First-principles data

Bi4Se2S (R-3m), neutral Se-on-Bi antisite (6-fold site), 28-atom cell
functional: DFT (r2SCAN)
mean density of states in a window of roughly ±0.4 eV centred on EF: 0.178 states/eV per atom

CaCu₆O₈ (No. 225), neutral H interstitial defect (Hᵢ), 30-atom cell
functional: hybrid DFT (HSE06)
mean density of states in a window of roughly ±0.4 eV centred on EF: 0.318 states/eV per atom

Ba₂O₆RuTi (No. 123), N incorporated on the O sublattice (N_O) (next to 2 Ru), 1 in 18
functional: DFT-PBEsol
mean density of states in a window of roughly ±0.4 eV centred on EF: 0.275 states/eV per atom

Al₂OZr₃ (No. 213), Cl incorporated on the O sublattice (Cl_O), 1 in 4
functional: DFT (r2SCAN)
mean density of states in a window of roughly ±0.4 eV centred on EF: 0.430 states/eV per atom

rock-salt NbC (Fm-3m), N substituting for C, 6.25% N
functional: rev-vdW-DF2
mean density of states in a window of roughly ±0.4 eV centred on EF: 0.352 states/eV per atom

Al₄Ga₃MgSr₂ (No. 21), Si incorporated on the Ga sublattice (Si_Ga) (5-fold site), 1 in 9
functional: hybrid DFT (HSE06)
mean density of states in a window of roughly ±0.4 eV centred on EF: 0.226 states/eV per atom

Sc2As (P-62m), neutral C interstitial, 27-atom cell
functional: DFT-PBEsol
mean density of states in a window of roughly ±0.4 eV centred on EF: 1.006 states/eV per atom

Y2BiO2 (I4/mmm), Cd substituting for Y, 25% Cd
functional: HSEsol
mean density of states in a window of roughly ±0.4 eV centred on EF: 0.165 states/eV per atom

MoNbS₁₀Ta₃ (No. 8)
functional: optB86b-vdW
remark: doubtful: the average over energy may be far from the value at the Fermi level itself, and can even change the other way
mean density of states in a window of roughly ±0.4 eV centred on EF: 0.538 states/eV per atom

MoN₃Zr₂ (No. 12)
functional: DFT (r2SCAN)
mean density of states in a window of roughly ±0.4 eV centred on EF: 0.302 states/eV per atom

TaZn₄Zr₅ (No. 123), neutral Ta-on-Zn antisite (Ta_Zn) (next to 6 Zn and 8 Zr), 40-atom cell
functional: DFT (r2SCAN)
mean density of states in a window of roughly ±0.4 eV centred on EF: 0.806 states/eV per atom

BaRh2Si2 (P21/c), Co substituting for Rh (site 2 of 2), 12.5% Co
functional: DFT-PBEsol
mean density of states in a window of roughly ±0.4 eV centred on EF: 0.351 states/eV per atom

Ga₂LaNi₄Zr (No. 187)
functional: GAM
mean density of states in a window of roughly ±0.4 eV centred on EF: 0.760 states/eV per atom

C₃Ge₂Si₄Sn (No. 156), As incorporated on the C sublattice (As_C) (next to 1 Si), 1 in 9
functional: DFT-PBEsol
mean density of states in a window of roughly ±0.4 eV centred on EF: 0.221 states/eV per atom

Cu₃Ge₂Sr (No. 194), Ni incorporated on the Cu sublattice (Ni_Cu) (7-fold site), 1 in 18
functional: HISS
mean density of states in a window of roughly ±0.4 eV centred on EF: 0.322 states/eV per atom

InPd₂Zn (No. 225), neutral Pd vacancy (V_Pd), 32-atom cell
functional: vdW-DF-C09
mean density of states in a window of roughly ±0.4 eV centred on EF: 0.328 states/eV per atom